Simulation summary

trigonal Al2Si2P3Br3 (P31m, no. 157), ultrathin sheet, 2 ML by r²SCAN+D3(BJ) -> calculated lowest direct bandgap 2.616 eV
MgSnF6 (R-3), (11-20) surface, 8.0 Å film by HSE12 -> calculated lowest direct bandgap 7.829 eV
BeZn3S4 (I-42m), (100) surface, 13.1 Å film by hybrid DFT (HSE06) -> calculated lowest direct bandgap 2.391 eV
orthorhombic GaVO4(110) surface (Cmcm, no. 63), 13.8 Å thin film by SOGGA -> calculated lowest direct bandgap 0.463 eV
Y2O3, (001) slab, about 13 Å thick, with scandium in place of the outermost yttrium by DFT-LDA -> calculated lowest direct bandgap 3.372 eV
tetragonal Cs2CaCl2I2(100) surface (I4/mmm, no. 139), 8.1 Å thin film by HSE03 -> calculated lowest direct bandgap 4.193 eV
orthorhombic Rb2PdCl3I(110) surface (Amm2, no. 38), 10.3 Å thin film by sX-LDA -> calculated lowest direct bandgap 2.150 eV
NbSeI (F-43m), (110) surface, 9.4 Å film by hybrid DFT (HSE06) -> calculated lowest direct bandgap 0.410 eV
tetragonal BaGeP2(110) surface (I-42d, no. 122), 15.2 Å thin film by HISS -> calculated lowest direct bandgap 2.189 eV
trigonal ZrGe2O6 (P-31m, no. 162) by HSEsol -> calculated lowest direct bandgap 5.458 eV, harmonic average of the effective mass of holes over crystal directions 1.776 m₀
monoclinic Cu2CdGeSSe3 (Cm, no. 8) by HSEsol -> calculated lowest direct bandgap 0.989 eV
W4SnS10 (Cm), sheet, 1 layer by r²SCAN+D3(BJ) -> calculated lowest direct bandgap 0.239 eV
monoclinic ZrF4(001) surface (P2_1/c, no. 14), 15.3 Å thin film by DFT (PBEsol) -> calculated lowest direct bandgap 4.928 eV
CdZrF6 (Fm-3m), (001) surface, 8.4 Å film by GAM -> calculated lowest direct bandgap 5.697 eV
monoclinic Ba2ThCu2Se5(010) surface (C2/m, no. 12), 8.4 Å thin film by HSEsol -> calculated lowest direct bandgap 2.002 eV
orthorhombic CsNa2F3(010) surface (Immm, no. 71), 9.1 Å thin film by hybrid DFT (HSE06) -> calculated lowest direct bandgap 6.808 eV